Calculated properties

MnCoPtNi [Imma], -2% biaxial strain in the (001) plane
functional: PBEsol
DOS near EF (about ±0.2 eV): 1.224 states/eV per atom
near-EF spin polarization: 0.44 %
largest atomic spin magnetic moment: 2.882 Bohr magnetons
strain-induced change in total energy: 15.01 meV/atom
mean in-plane stress (negative in compression): -9.476 GPa

Zr3CN [R3c, No. 161]
functional: LDA
remark: without LO-TO splitting
ω_max(Γ): 590 cm^-1

SrPbZr2O6 [P4/mmm, No. 123]
functional: r²SCAN+rVV10
atomic volume: 14 A^3/atom

MgCdBr4, sheet
functional: PBEsol
calculated direct band gap: 3.490 eV